formula	symmetry	functional	real part of the dielectric constant at a wavelength of 633 nm	Im(ε) at 633 nm
MoSi2-type Hf2Cu	I4/mmm, No. 139	r2SCAN meta-GGA	2.7	18
Mg2Ni3Ge	P63/mmc	r2SCAN meta-GGA	-9.3	14
VCrPt2	P4/mmm, No. 123	r2SCAN meta-GGA	12	29
Ba2AgAuAs2	P-6m2, No. 187	r²SCAN+rVV10	16	10